H₂O + Zr(OH)₃(NHZrF₃) reaction yielding Zr(OH)₃(NH₂) + ZrF₃(OH) in water, 1 M in pure H2O, no dissociation, no explicit solvent waters by r2SCAN-D4/SMD//B3LYP-D4 (remark: checked against only a few measurements) => Gibbs free energy of reaction at 25 °C -67.0 kJ/mol
the aqueous reaction H2SO4 + Sn(OH)2(CH3)(OSn(OH)2(CH3)) → Sn(OH)3(CH3) + Sn(OH)2(CH3)(OS(O)2(OH)), undissociated molecules at 1 mol/L in pure water, no explicit solvent by ωB97M-V/SMD//B3LYP-D4 (remark: checked against only a few measurements) => Gibbs free energy of reaction at 25 °C -43.4 kJ/mol, Δ_rE (electronic) -30.3 kJ/mol
the aqueous reaction HCl + Ga(OH)2(PH2)(H2O) → PH3 + GaCl(OH)2(H2O), undissociated molecules at 1 mol/L in pure water, no explicit solvent by PBE0-D3(BJ)/SMD//B3LYP-D4 (remark: checked against only a few measurements) => Gibbs free energy of reaction at 25 °C -77.4 kJ/mol
aqueous-phase reaction between HF and SiF₂(NH₂)(N(SiH₃)₂) producing SiF₃(NH₂) and SiH₃(NHSiH₃), 1 M in pure H2O, no dissociation, no explicit solvent waters by r2SCAN-D4/SMD//B3LYP-D4 (remark: checked against only a few measurements; the continuum hydrates HF too weakly) => Gibbs free energy of reaction at 25 °C -72.3 kJ/mol
aqueous reaction Si(OH)3(C≡CH) + H2O → C2H2 + Si(OH)4, 1 M in pure H2O, no dissociation, no explicit solvent waters by ωB97M-V/SMD//B3LYP-D4 (remark: checked against only a few measurements) => Gibbs free energy of reaction at 25 °C -68.8 kJ/mol, Δ_rE (electronic) -62.6 kJ/mol
reaction HF + Sc(OH)₂(NHSc(OH)₂(H₂O))(H₂O) → Sc(OH)₂(NH₂)(H₂O) + ScF(OH)₂(H₂O) in water, 1 M in pure H2O, no dissociation, no explicit solvent waters by r2SCAN-D4/SMD//B3LYP-D4 (remark: checked against only a few measurements; the continuum hydrates HF too weakly) => Gibbs free energy of reaction at 25 °C -113.3 kJ/mol
HF + Si(OH)₃(NHSiH₃) reaction yielding SiH₃(NH₂) + SiF(OH)₃ in water, 1 M in pure H2O, no dissociation, no explicit solvent waters by ωB97M-V/SMD//B3LYP-D4 (remark: checked against only a few measurements; the continuum hydrates HF too weakly) => Gibbs free energy of reaction at 25 °C -71.6 kJ/mol, Δ_rE (electronic) -62.4 kJ/mol
the aqueous reaction HF + H16GeSi9 (SMILES [SiH2]1[SiH]2[SiH2][SiH]3[SiH2][SiH]1[SiH2][GeH]([SiH2]2)[SiH2]3) → H17FGeSi9 (SMILES [F][GeH]1[SiH2][SiH]2[SiH2][SiH]([SiH3])[SiH2][SiH]([SiH2]2)[SiH2]1), undissociated molecules at 1 mol/L in pure water, no explicit solvent by ωB97M-V/SMD//B3LYP-D4 (remark: checked against only a few measurements; the continuum hydrates HF too weakly) => Gibbs free energy of reaction at 25 °C 8.1 kJ/mol, Δ_rE (electronic) -16.0 kJ/mol
H₂O + GeH₃(GeH₃) reaction yielding GeH₄ + GeH₃(OH) in water, 1 M in pure H2O, no dissociation, no explicit solvent waters by r2SCAN-D4/SMD//B3LYP-D4 (remark: checked against only a few measurements) => Gibbs free energy of reaction at 25 °C 6.5 kJ/mol
the aqueous reaction HF + In(OH)2(NH2)(H2O) → NH3 + InF(OH)2(H2O), undissociated molecules at 1 mol/L in pure water, no explicit solvent by LC-ωPBE-D3(BJ)/SMD//B3LYP-D4 (remark: checked against only a few measurements; the continuum hydrates HF too weakly) => Gibbs free energy of reaction at 25 °C -5.2 kJ/mol
the aqueous reaction H2O + GeH(OH)(SiH3)2 → H2 + Ge(OH)2(SiH3)2, undissociated molecules at 1 mol/L in pure water, no explicit solvent by ωB97M-V/SMD//B3LYP-D4 (remark: checked against only a few measurements) => Gibbs free energy of reaction at 25 °C -15.3 kJ/mol, Δ_rE (electronic) -2.1 kJ/mol
SiH(NH₂)₂(NHSiH₃) + H₂O reaction yielding SiH₃(NH₂) + SiH(OH)(NH₂)₂ in water, 1 M in pure H2O, no dissociation, no explicit solvent waters by ωB97M-V/SMD//B3LYP-D4 (remark: checked against only a few measurements) => Gibbs free energy of reaction at 25 °C -40.8 kJ/mol, Δ_rE (electronic) -25.8 kJ/mol